GaSb/InAs0.4375Sb0.5625 interface on GaSb(001)
functional: HSE06 with spin–orbit coupling
remark: a layer has next to no gap
CBM of InAs0.4375Sb0.5625 relative to GaSb: -0.612 eV
VBM of GaSb relative to InAs0.4375Sb0.5625: 0.0400 eV
calculated bandgap of GaSb: 0.589 eV
calculated bandgap of InAs0.4375Sb0.5625: 0.0167 eV

CuGaO2 (01-12)/PbF2 (110)
functional: r²SCAN+rVV10
ideal work of separation (W_sep): 0.692 J m⁻²
closest atomic contact across the interface: 1.94 angstrom
interface dipole potential step ΔV: 1.29 eV

Pt (111)/CrO2 (100)
functional: r²SCAN+rVV10
ideal work of separation (W_sep): 1.36 J m⁻²
closest atomic contact across the interface: 2.01 angstrom
work function difference (Pt minus CrO2): -0.600 eV

In0.125Al0.6875Ga0.1875N/GaN interface on GaN(0001)
functional: HSE06 with spin–orbit coupling
CBM of GaN relative to In0.125Al0.6875Ga0.1875N: -0.347 eV
calculated bandgap of GaN: 3.22 eV

P63/mmc CuAlO2(10-10) on I-42d ZnGeAs2(100)
functional: r²SCAN+rVV10 with HSE06 band edges
VBM of CuAlO2 relative to ZnGeAs2: -1.59 eV
CBM of CuAlO2 relative to ZnGeAs2: 0.897 eV

cubic CdS (110) with an orthorhombic BaTiO3 (010) overlayer
functional: r²SCAN+rVV10 with HSE06 band edges
VBM of BaTiO3 relative to CdS: -1.06 eV
CBM of BaTiO3 relative to CdS: 0.344 eV

In0.5Al0.4375Ga0.0625As/In0.6875Al0.3125P interface on InP(001)
functional: HSE06 with spin–orbit coupling
CBM of In0.6875Al0.3125P relative to In0.5Al0.4375Ga0.0625As: 0.280 eV
VBM of In0.5Al0.4375Ga0.0625As relative to In0.6875Al0.3125P: 0.251 eV
calculated bandgap of In0.5Al0.4375Ga0.0625As: 1.30 eV
calculated bandgap of In0.6875Al0.3125P: 1.83 eV

Ca3SnO (100)/AlF3 (01-12), fit 2
functional: r²SCAN+rVV10
ideal work of separation (W_sep): 1.18 J m⁻²
closest atomic contact across the interface: 1.76 angstrom
interface dipole potential step ΔV: -2.38 eV